DFT results

formula & system & functional & remark & result \\
\hline
substitutional Cl at the O site in amorphous In$_{2}$O$_{3}$ & at an O site originally bonded to In at 2.10 Å, In at 2.18 Å, In at 2.21 Å, In at 2.22 Å & HISS & a learned potential made the glass; not checked against measurements; one site in one model; includes a lasting rearrangement of the glass & reaction energy for filling the oxygen vacancy with ½Cl$_{2}$ (charge state +2 → +1, Fermi level at the CBM, negative if favorable) -1.74 eV \\
N-doped amorphous In-Ga-O (one N_O, In:Ga = 1:5) & mean over 5 sites with 1 In + 2 Ga around the replaced O & HSE06 & a learned potential made the glass; not checked against measurements, and a related check on crystals missed & reaction energy for filling the oxygen vacancy with ½N$_{2}$ (charge state 0 → -1, Fermi level at the CBM, negative if favorable) -0.52 eV \\